- O-bound H⁺ at the 180° DW on (110) in o-Hf₀.₅Zr₀.₅O₂ (Pca2_1), with the tetragonal pattern reversed and the polar layers in register, cations ordered in planes that alternate along c, charge +1, defect at (0.25, 0.75, 0.25) of the non-polar parent's cell, 3-fold O site, one defect per 74 Å² of wall, wall moving with oxygen crossing the cation plane: r²SCAN+rVV10 (remark: not checked against measurements; depends on the cell's width) Eb of the pristine domain wall (same wall area) 0.245 eV
- Al dopant on the Hf site at the 180° (010) domain wall in orthorhombic Pca2_1 HfO₂, with the tetragonal pattern kept and the polar layers in register, at -1% biaxial strain across the polar axis, charge -1, defect at (0, 0, 0) of the non-polar parent's cell, one defect per 53 Å² of wall, wall moving with oxygen staying in its cation tetrahedron: r²SCAN+rVV10 (remark: not checked against measurements) Eb of the pristine domain wall (same wall area) 0.213 eV